Calculated properties

the reaction CH3OH* → CH2OH* + H* on Si-terminated tetragonal MoSi2(112) was studied in rev-vdW-DF2 (remark: this method missed its lab check), where its energy barrier for the surface reaction from the adsorbed initial state equals 1.70 eV and its apparent activation energy relative to the gas-phase reactant equals 1.00 eV. CH3CH2CH2(a) → CH3CHCH2(a) + H(a) on the Mo(111) facet was studied in r2SCAN+rVV10//rev-vdW-DF2 (remark: the same calculation in rev-vdW-DF2 missed its lab check), where its energy barrier for the surface reaction from the adsorbed initial state equals 0.44 eV.